Computed values

When Si on C's site next to vanadium (V, which isn't a vacancy) on Si's site in 4H-SiC (space group P63mc) (4H polytype, charge 0, spin 1/2, on the quasi-cubic site of C and the quasi-cubic site of Si, about C1 symmetry, nucleus: V with 4 C at 1.90 to 2.40 Å and 2 Si at 2.28 to 2.61 Å, part of the defect and with the most spin) is calculated with PBEsol on HSE06 geometries, the net spin on the atom (in its Voronoi cell) is 0.788 electrons.
When C on O's site next to C on O's site in HfZrO4 (space group Pc) (polar orthorhombic phase, Hf and Zr in alternate (001) planes, charge -1, spin 1/2, on the O site with 2 Hf and 2 Zr at a mean 2.19 Å and the O site with 2 Hf and 2 Zr at a mean 2.19 Å, about C1 symmetry, nucleus: Zr with 6 O at 2.04 to 2.76 Å and 2 C at 2.17 to 2.21 Å, 2.21 Å from the atom with the most spin) is calculated with PBEsol on HSE06 geometries (remark: this charge is never the stable one), the net spin on the atom (in its Voronoi cell) is 0.018 electrons.
When the C_O–Lu_Hf center in monoclinic hafnia (charge 0, spin 1/2, on the O site with 3 Hf at a mean 2.08 Å, about C1 symmetry, nucleus: Hf with 7 O at 2.05 to 2.22 Å, 3.07 Å from the atom with the most spin) is calculated with r²SCAN on HSE06 geometries, the net spin on the atom (in its Voronoi cell) is 0.008 electrons.
When the Ta_Zr–V_O center in monoclinic zirconium dioxide (charge 0, spin 1/2, on the O site with 4 Zr at a mean 2.21 Å, about C1 symmetry, nucleus: Ta with 6 O at 2.03 to 2.22 Å, part of the defect and with the most spin) is calculated with r²SCAN on HSE06 geometries, the net spin on the atom (in its Voronoi cell) is 0.560 electrons.
We ran DD-PBE0 on HSE06 geometries on the W_In–F_i center in IGZO (InGaZnO4) (space group P2/m) (Ga and Zn ordered in rows, charge +1, spin 1/2, on the In site with 6 O at a mean 2.19 Å, about Cs symmetry, nucleus: In with 6 O at 2.12 to 2.32 Å, 3.32 Å from the atom with the most spin, mean of 2 alike) (remark: sensitive to the k-mesh) and found that its net spin on the atom (in its Voronoi cell) is 0.001 electrons.
When a Sn_Y center in cubic yttria (space group Ia-3) (charge -2, spin 1/2, on the Y site with 6 O at a mean 2.28 Å, about C3 symmetry, nucleus: Y with 6 O at 2.25 to 2.32 Å, 5.9 Å from the atom with the most spin, mean of 3 alike) is calculated with DD-PBE0 on HSE06 geometries (remark: this charge is never the stable one), the net spin on the atom (in its Voronoi cell) is 0.001 electrons.
When the Al_Si–Se_Si center in silicon (Si) (charge 0, spin 1/2, about C3v symmetry, nucleus: Si with 4 Si at 2.36 Å, 3.7 Å from the atom with the most spin, mean of 6 alike) is calculated with r²SCAN on HSE06 geometries (remark: probably depends on the cell's size), the net spin on the atom (in its Voronoi cell) is 0.013 electrons.
When a P_Ga center in gallium(III) phosphide (GaP) (charge -1, spin 1/2, about C3v symmetry, nucleus: P with 3 P at 2.29 to 2.30 Å, part of the defect and with the most spin) is calculated with DD-PBE0 on HSE06 geometries, the net spin on the atom (in its Voronoi cell) is 0.282 electrons.
When a Pd_Sn center in rutile stannic oxide (charge +1, spin 1/2, about C2v symmetry, nucleus: Sn with 6 O at 2.02 to 2.27 Å, 2.27 Å from the atom with the most spin, mean of 2 alike) is calculated with HSE06, the net spin on the atom (in its Voronoi cell) is -0.005 electrons, the net s spin on the atom (in its PAW sphere) is -0.002 electrons, the net p spin on the atom (in its PAW sphere) is -0.004 electrons and the net d spin on the atom (in its PAW sphere) is -0.002 electrons.
When the P_Si–Y_Hf center in hafnon (hafnium orthosilicate) (charge -1, spin 1/2, about C1 symmetry, nucleus: Si with 4 O at 1.62 to 1.63 Å, 5.47 Å from the atom with the most spin) is calculated with DD-PBE0 on HSE06 geometries (remark: this charge is never the stable one), the net spin on the atom (in its Voronoi cell) is 0.001 electrons.
We ran HSE06 on a Tc_Si center in beta-silicon nitride (charge 0, spin 1/2, about Cs symmetry, nucleus: Si with 4 N at 1.70 to 1.74 Å, 3.01 Å from the atom with the most spin, mean of 2 alike) and found that its net spin on the atom (in its Voronoi cell) is 0.005 electrons and its net d spin on the atom (in its PAW sphere) is 0.002 electrons.
When an Y_La center in hexagonal lanthana (charge +1, spin 1/2, about C1 symmetry, nucleus: La with 7 O at 2.32 to 2.78 Å, 2.78 Å from the atom with the most spin) is calculated with HSE06, the net spin on the atom (in its Voronoi cell) is -0.003 electrons and the net d spin on the atom (in its PAW sphere) is -0.002 electrons.
We ran r²SCAN on HSE06 geometries on the Y_Al–O_i center in alpha-aluminum oxide (space group R-3c) (charge +2, spin 1, about C1 symmetry, nucleus: Y with 8 O at 2.07 to 2.96 Å, part of the defect, 4.21 Å from the atom with the most spin) and found that its net spin on the atom (in its Voronoi cell) is 0.005 electrons.